DFT results

TmP5 (P21/m) / r²SCAN / DOS effective mass md* of the conduction band: 0.71 m0 / effective DOS Nc (T = 300 K): 1.5e+19 per cm³ / energy difference between the first and second conduction bands: 0.75 eV / mh*: 0.72 m0 / mdh*: 0.71 m0 / effective DOS Nv (T = 300 K): 1.5e+19 per cm³
NaPbMoF6 (P-31c) / r2SCAN+U / DOS effective mass md* of the conduction band: 1.6 m0 / effective DOS Nc (T = 300 K): 4.9e+19 per cm³ / separation between the lowest conduction band and the next one of the same spin: 0.42 eV / separation between the spin-up and spin-down conduction band minima: 0.15 eV / mh*: 3.4 m0 / mdh*: 3.0 m0
LaNiO2(O2) (P-1) / r2SCAN+U / DOS effective mass md* of the conduction band: 4.3 m0 / effective DOS Nc (T = 300 K): 2.3e+20 per cm³ / separation between the lowest conduction band and the next one of the same spin: 0.22 eV / mh*: 2.1 m0 / mdh*: 2.4 m0 / effective DOS Nv (T = 300 K): 9.4e+19 per cm³
TlLuS2 (P63/mmc) / r2SCAN+rVV10 / DOS effective mass md* of the conduction band: 0.67 m0 / effective DOS Nc (T = 300 K): 1.4e+19 per cm³ / energy difference between the first and second conduction bands: 0.50 eV / mh*: 0.37 m0 / mdh*: 0.43 m0 / effective DOS Nv (T = 300 K): 7.1e+18 per cm³
C15H18N2O5 (P-1) / r2SCAN+rVV10 / DOS effective mass md* of the conduction band: 9.1 m0 / effective DOS Nc (T = 300 K): 6.9e+20 per cm³ / energy difference between the first and second conduction bands: 0.00 eV / mh*: 24 m0 / mdh*: 14 m0 / effective DOS Nv (T = 300 K): 1.3e+21 per cm³
CdCl2-type CdBr2 (R-3m) / r2SCAN+rVV10 / DOS effective mass md* of the conduction band: 0.29 m0 / effective DOS Nc (T = 300 K): 3.8e+18 per cm³ / energy difference between the first and second conduction bands: 2.41 eV / mh*: 1.4 m0 / mdh*: 8.8 m0 / effective DOS Nv (T = 300 K): 6.5e+20 per cm³
Li6TiI8 (R-3m) / r2SCAN+U+rVV10 / DOS effective mass md* of the conduction band: 6.6 m0 / effective DOS Nc (T = 300 K): 4.2e+20 per cm³ / separation between the lowest conduction band and the next one of the same spin: 0.71 eV / mh*: 16 m0 / mdh*: 12 m0 / effective DOS Nv (T = 300 K): 1e+21 per cm³
K(UO2)2(C2O4)2(OH)·2H2O (P21/m) / r2SCAN+U / DOS effective mass md* of the conduction band: 40 m0 / effective DOS Nc (T = 300 K): 6.3e+21 per cm³ / energy difference between the first and second conduction bands: 0.00 eV / mh*: 3.3 m0 / mdh*: 4.7 m0 / effective DOS Nv (T = 300 K): 2.6e+20 per cm³
Ag2PbPuBr8 (P-1) / r2SCAN+rVV10 / DOS effective mass md* of the conduction band: 9.7 m0 / effective DOS Nc (T = 300 K): 7.6e+20 per cm³ / separation between the lowest conduction band and the next one of the same spin: 0.27 eV / separation between the spin-up and spin-down conduction band minima: 1.28 eV / mh*: 2.0 m0 / mdh*: 3.7 m0
Ba2MgIrO6 (Fm-3m) / r²SCAN / DOS effective mass md* of the conduction band: 1.2 m0 / effective DOS Nc (T = 300 K): 3.4e+19 per cm³ / separation between the lowest conduction band and the next one of the same spin: 0.47 eV / mh*: 2.6 m0 / mdh*: 3.2 m0 / effective DOS Nv (T = 300 K): 1.4e+20 per cm³
K2TlUCl8 (P2/m) / r2SCAN+U / DOS effective mass md* of the conduction band: 9.8 m0 / effective DOS Nc (T = 300 K): 7.7e+20 per cm³ / separation between the lowest conduction band and the next one of the same spin: 0.00 eV / separation between the spin-up and spin-down conduction band minima: 0.47 eV / mh*: 1.6 m0 / mdh*: 3.2 m0
TlSnIF2 (P21/m) / r2SCAN+rVV10 / DOS effective mass md* of the conduction band: 1.3 m0 / effective DOS Nc (T = 300 K): 3.7e+19 per cm³ / energy difference between the first and second conduction bands: 0.00 eV / mh*: 1.1 m0 / mdh*: 1.5 m0 / effective DOS Nv (T = 300 K): 4.5e+19 per cm³
Na4Lu(CO3)3F (Cc) / r²SCAN / DOS effective mass md* of the conduction band: 0.71 m0 / effective DOS Nc (T = 300 K): 1.5e+19 per cm³ / energy difference between the first and second conduction bands: 0.27 eV / mdh*: 26 m0 / effective DOS Nv (T = 300 K): 3.3e+21 per cm³ / energy separation ΔE to the next valence band: 0.00 eV
Ba6RhAs2I3 (C2/m) / r2SCAN+rVV10 / DOS effective mass md* of the conduction band: 2.3 m0 / effective DOS Nc (T = 300 K): 8.8e+19 per cm³ / energy difference between the first and second conduction bands: 0.23 eV / mh*: 9.2 m0 / mdh*: 14 m0 / effective DOS Nv (T = 300 K): 1.3e+21 per cm³
Y2MgHfO6 (R3) / r²SCAN / DOS effective mass md* of the conduction band: 0.67 m0 / effective DOS Nc (T = 300 K): 1.4e+19 per cm³ / energy difference between the first and second conduction bands: 0.77 eV / mh*: 6.8 m0 / mdh*: 18 m0 / effective DOS Nv (T = 300 K): 1.9e+21 per cm³
C15H13Br2ClN2O3 (P-1) / r2SCAN+rVV10 / DOS effective mass md* of the conduction band: 5.4 m0 / effective DOS Nc (T = 300 K): 3.1e+20 per cm³ / energy difference between the first and second conduction bands: 0.18 eV / mh*: 4.7 m0 / mdh*: 4.4 m0 / effective DOS Nv (T = 300 K): 2.3e+20 per cm³
KMnTiCl6 (C2/c) / r2SCAN+U+rVV10 / DOS effective mass md* of the conduction band: 9.8 m0 / effective DOS Nc (T = 300 K): 7.7e+20 per cm³ / separation between the lowest conduction band and the next one of the same spin: 0.00 eV / separation between the spin-up and spin-down conduction band minima: 0.67 eV / mh*: 7.1 m0 / mdh*: 6.8 m0
AcCuTh2N4 (Cmcm) / r²SCAN / DOS effective mass md* of the conduction band: 1.8 m0 / effective DOS Nc (T = 300 K): 6e+19 per cm³ / energy difference between the first and second conduction bands: 0.00 eV / mh*: 1.5 m0 / mdh*: 2.7 m0 / effective DOS Nv (T = 300 K): 1.1e+20 per cm³
K3NaIn2Br6 (C2/m) / r2SCAN+rVV10 / DOS effective mass md* of the conduction band: 0.63 m0 / effective DOS Nc (T = 300 K): 1.3e+19 per cm³ / energy difference between the first and second conduction bands: 1.05 eV / mh*: 4.4 m0 / mdh*: 8.1 m0 / effective DOS Nv (T = 300 K): 5.8e+20 per cm³
SrZrSe3 (Pnma) / r2SCAN+rVV10 / DOS effective mass md* of the conduction band: 0.70 m0 / effective DOS Nc (T = 300 K): 1.5e+19 per cm³ / energy difference between the first and second conduction bands: 0.05 eV / mh*: 0.45 m0 / mdh*: 0.50 m0 / effective DOS Nv (T = 300 K): 8.8e+18 per cm³
CsH2ClF8 (P-1) / r²SCAN / DOS effective mass md* of the conduction band: 10 m0 / effective DOS Nc (T = 300 K): 7.9e+20 per cm³ / energy difference between the first and second conduction bands: 0.68 eV / mh*: 22 m0 / mdh*: 20 m0 / effective DOS Nv (T = 300 K): 2.3e+21 per cm³
C16H15N3O3S (P-1) / r2SCAN+rVV10 / DOS effective mass md* of the conduction band: 3.1 m0 / effective DOS Nc (T = 300 K): 1.4e+20 per cm³ / energy difference between the first and second conduction bands: 0.17 eV / mh*: 2.5 m0 / mdh*: 3.5 m0 / effective DOS Nv (T = 300 K): 1.6e+20 per cm³
NaSr2IO6 (P21/c) / r²SCAN / DOS effective mass md* of the conduction band: 0.64 m0 / effective DOS Nc (T = 300 K): 1.3e+19 per cm³ / energy difference between the first and second conduction bands: 0.87 eV / mh*: 10 m0 / mdh*: 14 m0 / effective DOS Nv (T = 300 K): 1.3e+21 per cm³
mullite-type BiMn2O5 / r2SCAN+U / DOS effective mass md* of the conduction band: 5.8 m0 / effective DOS Nc (T = 300 K): 3.5e+20 per cm³ / separation between the lowest conduction band and the next one of the same spin: 0.00 eV / mh*: 3.2 m0 / mdh*: 3.9 m0 / effective DOS Nv (T = 300 K): 1.9e+20 per cm³
MnInPaO6 (P312) / r2SCAN+U / DOS effective mass md* of the conduction band: 9.9 m0 / effective DOS Nc (T = 300 K): 7.9e+20 per cm³ / separation between the lowest conduction band and the next one of the same spin: 0.01 eV / mh*: 2.6 m0 / mdh*: 6.5 m0 / effective DOS Nv (T = 300 K): 4.1e+20 per cm³
Rb3KLi2Bi2 (P3m1) / r2SCAN+rVV10 / DOS effective mass md* of the conduction band: 0.13 m0 / effective DOS Nc (T = 300 K): 1.2e+18 per cm³ / energy difference between the first and second conduction bands: 1.86 eV / mh*: 1.4 m0 / mdh*: 2.3 m0 / effective DOS Nv (T = 300 K): 8.7e+19 per cm³
PbMnNpO5 (P-1) / r2SCAN+U / DOS effective mass md* of the conduction band: 4.0 m0 / effective DOS Nc (T = 300 K): 2e+20 per cm³ / separation between the lowest conduction band and the next one of the same spin: 0.01 eV / separation between the spin-up and spin-down conduction band minima: 0.29 eV / mh*: 6.3 m0 / mdh*: 5.6 m0
C18H10CuN4O4 (P-1) / r2SCAN+rVV10 / DOS effective mass md* of the conduction band: 20 m0 / effective DOS Nc (T = 300 K): 2.2e+21 per cm³ / separation between the lowest conduction band and the next one of the same spin: 0.51 eV / mh*: 16 m0 / in-plane hole mass: 11 m0 / mdh*: 14 m0
Li7TaO6 (R3) / r²SCAN / DOS effective mass md* of the conduction band: 11 m0 / effective DOS Nc (T = 300 K): 9.2e+20 per cm³ / energy difference between the first and second conduction bands: 0.04 eV / mh*: 2.1 m0 / mdh*: 2.7 m0 / effective DOS Nv (T = 300 K): 1.1e+20 per cm³
MgGa2Te3Se (P1) / r2SCAN+rVV10 / DOS effective mass md* of the conduction band: 0.47 m0 / effective DOS Nc (T = 300 K): 8e+18 per cm³ / energy difference between the first and second conduction bands: 0.08 eV / mh*: 0.75 m0 / mdh*: 2.6 m0 / effective DOS Nv (T = 300 K): 1e+20 per cm³
K5AgO2S (P4/mmm) / r2SCAN+rVV10 / DOS effective mass md* of the conduction band: 2.0 m0 / effective DOS Nc (T = 300 K): 7.2e+19 per cm³ / energy difference between the first and second conduction bands: 1.75 eV / mh*: 3.2 m0 / mdh*: 7.1 m0 / effective DOS Nv (T = 300 K): 4.7e+20 per cm³
CsKPaCl6 (P-31c) / r2SCAN+rVV10 / DOS effective mass md* of the conduction band: 17 m0 / effective DOS Nc (T = 300 K): 1.8e+21 per cm³ / separation between the lowest conduction band and the next one of the same spin: 0.00 eV / separation between the spin-up and spin-down conduction band minima: 0.37 eV / mdh*: 21 m0 / effective DOS Nv (T = 300 K): 2.4e+21 per cm³